Computed values

tetragonal PdIn4 (space group P4/nbm) by MACE-MPA-0 (machine-learned potential) -> heat of formation -0.22 eV/atom
trigonal SnZnSSe (space group P3m1), 2D sheet, layer number N = 1 by r2SCAN+rVV10 -> heat of formation -0.52 eV/atom
Ag3In2GaSe6 (space group C2) by PBEsol -> heat of formation -0.38 eV/atom
tetragonal Co2CuAl3 (space group P4/mmm) by MACE-MPA-0 (machine-learned potential) -> heat of formation -0.48 eV/atom
hexagonal CsBrF2 (space group P6_3/mmc) by HSE06 -> heat of formation -1.84 eV/atom
orthorhombic MnCo2Ga8 (space group Cmmm) by r²SCAN (remark: doubtful: it includes the strain energy of another functional's geometry) -> heat of formation -0.14 eV/atom
tetragonal AuAg5 (space group P4/mmm) by TM (remark: doubtful: it includes the strain energy of another functional's geometry) -> heat of formation -0.02 eV/atom
monoclinic Ca2RhF8 (space group C2/m) by SevenNet-l3i5 (machine-learned potential) -> heat of formation -2.86 eV/atom